Simulation summary

[r2SCAN with spin–orbit coupling] Mn6FeCo5 in Immm: Fe orbital moment for magnetization along the a axis = 0.059 μ_B
[HSE06 with spin–orbit coupling] beta-K2Te2 in P63/mmc: intrinsic Seebeck coefficient along the c axis at 600 K = -442 μV K⁻¹, intrinsic Seebeck coefficient along the c axis at 900 K = -332 μV K⁻¹
[HSE06 with spin–orbit coupling] InAs0.6875Sb0.3125/InAs0.875Sb0.125 on InAs(001): conduction band offset of the second layer with respect to the first layer = -0.105 eV, computed Eg(first layer) = 0.099 eV, computed Eg(second layer) = 0.189 eV
[r2SCAN] LaIrPt in Imma, 193Ir nuclear gamma resonance (NGR) spectrum: electric quadrupole splitting at the iridium nucleus = -3.29 mm/s, electric field gradient Vzz at Ir = -21.3 ×10²¹ V/m², iridium electric field gradient (EFG) asymmetry parameter = 0.03